Simulation summary

formula  case  method  remark  Mo 3d5/2 core-electron binding energy (CEBE) from EF on a scale anchored to one measured line [eV]  EB(Mo 3d5/2) − EB(substrate Mo 3d5/2) [eV]
adsorbate-free Mo (110) facet  surface Mo atom (bonded to 10 Mo, and to 3 C of the adsorbate; 0.1 Å above the adsorbate-free surface's top heavy atom) beside reacted PhSH (split into C6H5S (on Mo) and H (on Mo)), coverage 0.89 per nm²  PBEsol ΔSCF on r2SCAN+rVV10 geometries  its lab check passed, but had no case like this; other products may be lower  227.79  -0.10